Calculated properties

According to DFT-PBEsol, Cl diffusion along the Σ7(321)[-111] STGB in fcc Rh (remark: the same calculation in r2SCAN missed its lab check) has a relative stability of substitutional Cl (energy above the lowest-energy Cl state there) of 0.00 eV, a substitutional chlorine–rhodium vacancy pair energy relative to the most stable chlorine state there of 0.29 eV and a ΔE of the Cl interstitial or interstitialcy vs. the most stable Cl configuration there of 1.23 eV.
At the DFT (r2SCAN) level, interfacial diffusion of Cl at the Cu(111)/TaN(0001) coincidence interface with N-terminated WC-type TaN (commensurate 4:3 interface supercell, rotated 30°, TaN strained -0.6%/-0.6%) (remark: this method missed its lab check; an idealized interface) shows a relative stability of substitutional Cl (energy above the lowest-energy Cl state there) of 0.16 eV and a substitutional chlorine–copper vacancy pair energy relative to the most stable chlorine state there of 0.00 eV.
At the DFT-PBEsol level, Cl diffusion along the coincidence interface of Cu(111) with bcc Ta(110) (14:10 coincidence cell, rotation angle 10.2°, Ta strained by 3.1% and -2.7%) (remark: the same calculation in r2SCAN missed its lab check; an idealized interface) shows a relative stability of substitutional Cl (energy above the lowest-energy Cl state there) of 0.26 eV, a substitutional chlorine–copper vacancy pair energy relative to the most stable chlorine state there of 0.00 eV and a ΔE of the Cl interstitial or interstitialcy vs. the most stable Cl configuration there of 0.34 eV.